Calculated properties

At the DFT-PBEsol level, Mg4ZrSnO8 [P2/m] ((001) biaxial strain, ε_∥ = +4.5%, ε_⊥ = 0) shows a total energy per atom referenced to zero strain of 41.15 meV/atom and an average in-plane stress (tensile positive) of 11.84 GPa.